r²SCAN gives the (010) surface of BiNbO4 [C2/c] (5.6 Å film) a surface energy of 0.83 J/m2.
r²SCAN predicts that BeZn3SeS3 [R3m] has a volume of 18.9 Å³/atom.
GGA-PBEsol predicts that a slab cut parallel to the (10-10) plane of LiLaAg2P2 (film thickness ~15 Å, plane indexed on the ordered lattice, Cu replacing the outermost Ag atoms) has a mean distance to the nearest neighbour of 2.510 Å, a height between the outermost atoms of 14.97 Å and a distance from a replaced site to the nearest atom of the rest of the film of 2.176 Å.
HSEsol predicts that a (1 0 0)-oriented Pd7CuAs2 surface [I4/mmm] (film 4.0 angstroms in thickness) (remark: doubtful) has a work function of 4.75 eV.
MACE-MPA-0+D3(BJ) (machine-learned potential) gives the (11-20) face of ZnSiO3 (zinc metasilicate) [R3m] (film 9.4 angstroms in thickness) a surface energy of 0.12 J/m2.
r²SCAN gives CeNi2P2 [I4/mmm] (remark: doubtful: the average over energy may be far from the value at the Fermi level itself, and can even change the other way) a density of states within about 0.4 eV of the Fermi level of 1.519 states/eV per atom.
r²SCAN gives a neutral Pb monovacancy (V_Pb) (next to 1 S and 5 Se) in Pb8SSe6Te [Cmmm] (supercell size: 32 atoms) a calculated widest gap near the Fermi level of 0.857 eV and a calculated gap between filled and empty levels of 0.000 eV.
r²SCAN gives a (1 0 0)-oriented Hf2Ni2Zn3 surface [C2/m] (film 12.3 angstroms in thickness) a calculated band gap of 0.00 eV.
PET-MAD-S 1.6 (machine-learned potential) predicts that an Ag-on-Au substitution (Ag_Au) in BaAu4Bi [F-43m] (site fraction 1/16) has a substitution energy of 0.11 eV.
HSE12 gives ScPd4Ga2Al [R-3m] a density of states within about 0.2 eV of the Fermi level of 0.321 states/eV per atom.
HSE06 predicts that a neutral Te vacancy (site 1 of 3) in W2Mo2S5Te3 [P3m1] (48-atom cell) (remark: doubtful: the k-mesh, or the interpolation on it, may be too coarse) has a net spin moment of the cell of 0.000 μB and a largest spin moment on one atom of 0.000 μB.
r²SCAN predicts that a slab cut parallel to the (001) plane of Ir2Ni (t_film ≈ 12 Å, surface ∥ parent {110}_cubic, outermost Ir → Rh) has a density of states within about 0.2 eV of the Fermi level of 1.351 states/eV per atom.
LDA predicts that Ni8Sn2Sb [Immm] has a density of states within about 0.4 eV of the Fermi level of 0.775 states/eV per atom.
HSE12s gives a neutral N monovacancy (V_N) (site 1 of 2) in Zr3N2 [R3m] (supercell size: 35 atoms) a density of states within about 0.4 eV of the Fermi level of 0.511 states/eV per atom.
r2SCAN+SOC gives Rb substituting for Ba in Ba2CaReO6 [Fm-3m] (1 in 8) a density of states within about 0.4 eV of the Fermi level of 0.387 states/eV per atom.
PBE0 gives Sc5In2GaN8 [Cm] a calculated widest gap near the Fermi level of 3.023 eV and a calculated gap between filled and empty levels of 3.023 eV.
HSE06 predicts that a neutral Cu monovacancy (V_Cu) in RbNaCuP [P2_1/m] (supercell size: 32 atoms) has a calculated widest gap near the Fermi level of 0.904 eV, a calculated gap between filled and empty levels of 0.046 eV, a net spin moment of the cell of 1 μB and a largest spin moment on one atom of 0.172 μB.
HSE06 predicts that a Bi-on-Te substitution (Bi_Te) in Ba6S5Te [C2/m] (site fraction 1/4) (remark: doubtful) has a largest spin moment on one atom of 0.566 μB.
r2SCAN+D3(BJ) predicts that a neutral S monovacancy (V_S) (site 3 of 6) in NbW3S6Te2 [Cm] (supercell size: 24 atoms) has a mean outward shift of the defect site's first shell of neighbours of -0.099 Å and a largest shift of a host atom of 0.146 Å.
GGA-PBEsol predicts that triclinic RhBi2 has a density of states within about 0.4 eV of the Fermi level of 0.349 states/eV per atom.
HSEsol predicts that a (1 0 0)-oriented Ga5N2P3 surface [Imm2] (film 7.1 angstroms in thickness) has a calculated band gap of 2.28 eV.
r2SCAN+SOC predicts that a (1 1 0)-oriented CdSnBi2 surface [I-42d] (film 7.1 angstroms in thickness) has a calculated band gap of 0.00 eV.
r²SCAN predicts that the (010) surface of Ba6Mg2In [Fmmm] (14.9 Å film) has a surface energy of 0.25 J/m2.
GGA-PBEsol predicts that a neutral Se vacancy (next to 1 Al) in a sheet of InAlSe3 (45-atom cell) (remark: doubtful) has an ionization energy of 6.13 eV.
GGA-PBEsol predicts that Zn2Pt16Si9 [P1] (far pair) has a shortest distance between the two Zn atoms of 4.232 Å.
r²SCAN predicts that the (110) surface of Ba2ZnIn [Fm-3m] (5.8 Å film) has a surface energy of 0.46 J/m2.
r²SCAN predicts that a neutral In vacancy in Ti6InBi [Pm-3] (32-atom cell) has a mean outward shift of the defect site's first shell of neighbours of -0.078 Å and a largest shift of a host atom of 0.082 Å.
PET-OMat-S (machine-learned potential) gives Ti4PdAu [P4/mmm] a bulk modulus of 131 GPa.
r²SCAN gives RbKZn2P2 [P-3m1] an energy of formation of -0.57 eV/atom.
GGA-PBEsol gives the (11-20) surface of WTiSiC3 [P3m1] (9.5 Å film) a work function of 4.26 eV.
HSE06 predicts that a N-on-C substitution (N_C) (next to 4 Si) in ordered Ge1.5Si5.5C [P1] (site fraction 1/4) has a density of states within about 0.4 eV of the Fermi level of 0.107 states/eV per atom.
GGA-PBEsol gives a neutral Mo vacancy (site 4 of 6) in ZrTaMo14 [Cmmm] (32-atom cell) a density of states within about 0.4 eV of the Fermi level of 0.624 states/eV per atom.